Calculated properties

According to PBEsol on HSE06 bands with spin–orbit coupling, hafnium germanate [I-4m2] has a directionally averaged electron mobility at 300 K of 117.5 cm²/(V s), an electron mobility in the ab plane at 300 K of 133.3 cm²/(V s) and a μe,∥c (300 K) of 86.01 cm²/(V s).

At the r2SCAN+SOC level, FrLuSe2 [R-3m] (under biaxial strain of +1.6% in the (10-10) plane) shows a calculated minimum direct energy gap of 2.084 eV.

According to DFT-PBEsol, VP2 [C2/m] (+0.8% uniaxial strain along [001]) (remark: without LO-TO splitting) has a highest optical phonon frequency at Γ of 458 cm^-1.

According to DFT-PBEsol, CdZn4STe4 [I-4] has a cell volume per atom of 27 Å³/atom.

At the DFT-r2SCAN level, CaZn5S4Te2 [P3m1] shows a density of 4.334 g/cc, an average nearest-neighbor distance of 2.429 Å, a cell parameter a of 4.010 Å, a unit-cell parameter c of 20.64 Å and an average Ca-site bond length (4 nearest neighbors) of 2.940 Å.

At the CAM-B3LYP level, Cs2Li4Br5Cl [I-42m] (shear strain of +1.2% between the [100] and [001] directions) shows a calculated band-gap energy of 8.9 eV.

According to DFT-r2SCAN, Tl2HgSiSe4 [I-42m] has a cell volume per atom of 28 Å³/atom.

According to DFT-PBEsol, MgIn [P4/mmm] (remark: without LO-TO splitting) has a highest optical phonon frequency at Γ of 200 cm^-1.

According to DFT-r2SCAN, BaPd2Zn [R-3m] has a cell volume per atom of 23 Å³/atom.

At the DFT-HSE06 level, CoRh2Ni3Zn6 [Immm] shows a cell volume per atom of 12 Å³/atom.

At the DFT (LDA) level, YGa2Ge2 [P-3m1] (on the lattice of YAl2Ge2) shows a density of states N(E) averaged over approximately EF ± 0.2 eV of 0.359 states/eV per atom.

At the DFT-r2SCAN level, Pd2SiGe2 [Cm] shows a minimum optical phonon frequency ω_min at the Γ point (imaginary modes negative) of 52.36 cm^-1.

According to MACE-MPA-0 (machine-learned potential), Pd8SnGe [C2/m] has a minimum optical phonon frequency ω_min at the Γ point (imaginary modes negative) of 61.83 cm^-1.

At the PET-OMAD-S (machine-learned potential) level, NbCu2Ag [P4/mmm] (remark: without LO-TO splitting) shows a highest optical phonon frequency at Γ of 225 cm^-1.

At the DFT-HSE06 level, ZrNbTiN3 [P-3m1] shows a calculated band-gap energy of 0.0 eV.

According to DFT-PBEsol, strontium disulfide [Immm] (in the unit cell of BaS2) (remark: doubtful: two programs disagree under PBEsol) has a minimum optical phonon frequency ω_min at the Γ point (imaginary modes negative) of 61.42 cm^-1.

At the HSEsol level, EuPd2Pt2Ag [Imm2] shows a density of states N(E) averaged over approximately EF ± 0.2 eV of 0.473 states/eV per atom, a near-EF spin polarization of 16.73 % and a max. atomic spin moment ms of 6.873 Bohr magnetons.

According to rMS-RPBEl, ScInN [R-3m] has a calculated band-gap energy of 0.0 eV.

According to DFT-r2SCAN, In2Si [I4/mcm] has a ρλ product along [001] of 7.040 10⁻¹⁶ Ω m².

According to DFT-r2SCAN, LiZrPtGa [F-43m] (under biaxial strain of +1.5% in the (001) plane) has a calculated band-gap energy of 1.5 eV.

According to OFR2, 2H-BaNiO3 [P63/mmc] (-3% uniaxial strain along [0001]) has a strain energy of 9.601 meV per atom and an axial stress under uniaxial loading (tensile positive) of -7.890 GPa.

According to DFT-r2SCAN, MgSnSe3 [R-3] has a calculated band-gap energy of 0.6 eV.

At the DFT-PBEsol level, wolframite-type scandium niobate (uniaxial strain ∥ [001]: +2%) (remark: without LO-TO splitting) shows a highest optical phonon frequency at Γ of 804 cm^-1.

According to DFT-PBEsol, YTlSTe [R3m] has a cell volume per atom of 29 Å³/atom.